{"formula": "ruthenocene on a clean rhodium (111) surface", "case": "coverage 1.01 per nm², reacted: split into RuC5H5 (on Rh) and C5H5 (on Rh), 5 Ru-C bonds opened", "xc": "r2SCAN+rVV10", "remark": "this method missed its lab check; other products may be lower", "reactive adsorption energy from the gas (negative if exothermic) [eV]": -3.13}
{"formula": "RuAl(110) with 1.0 F per nm² on the terrace", "case": "etch step *RuF + *F → RuF2(g) (the Ru is an adatom, and takes F from the terrace), A = 1.00 nm² per surface cell", "xc": "r2SCAN+rVV10", "remark": "not checked against measurements; r2SCAN+rVV10's magnetism here may be an artefact; the open-shell product is less sure", "reaction energy (to the separated products) [eV]": 4.54, "desorption energy of the gaseous product (from its lowest adsorbed form found) [eV]": 4.44}
{"formula": "zinc-blende GaAs", "sg": "F-43m", "case": "As on Ga's site next to interstitial H, net spin 0 μB at charge +1 and 1 μB at charge 0, in a metastable form at charge +1", "xc": "HSE06 + one-dimensional multiphonon theory", "remark": "one charge is never the lowest (negative U); other routes probably dominate; such values missed their lab check badly, and real capture can be far faster", "direct multiphonon capture cross-section at 300 K (electron capture at charge +1) [cm²]": 2.3e-20, "direct multiphonon capture cross-section at 150 K (electron capture at charge +1) [cm²]": 1.5e-22, "direct multiphonon capture cross-section at 450 K (electron capture at charge +1) [cm²]": 5.9e-19, "direct multiphonon capture coefficient at 300 K (electron capture at charge +1) [cm³/s]": 1.1e-12, "activation energy of the capture cross-section near 300 K (electron capture at charge +1) [eV]": 0.21}
{"formula": "Mg at the Cu Σ11 (332) symmetric tilt GB with [1-10] tilt axis (fcc)", "case": "solute coverage of one atom per 1.20 nm²", "xc": "r²SCAN", "remark": "only its sign was checked against measurements", "Rice-Wang change in the work of separation per solute atom (negative if embrittling) (solute left where the cleavage finds it) [eV]": -0.22, "change in the work of separation per area (solute left where the cleavage finds it) [J/m²]": -0.03}